DFT results

When a surface Hf atom (bonded to 3 O and 4 F, and to Cl of the adsorbate; 2.7 Å below the adsorbate-free surface's top heavy atom) beside intact adsorbed HCl on amorphous HfO₂ with 6.7 F atoms/nm² (coverage = 0.84/nm2) is calculated with r²SCAN ΔSCF on r²SCAN+rVV10 geometries (remark: its lab check passed, but had no case like this; one small patch, and a learned potential made the glass; the surface is metastable, as it has a lower form; its calibration, in a metal, may not carry over; at best metastable, as a reacted form is lower; less sure for a transition metal in a compound), the BE(Hf 4f7/2) relative to E_vac of the surface prior to adsorption (single-line experimental calibration) is 22.81 eV.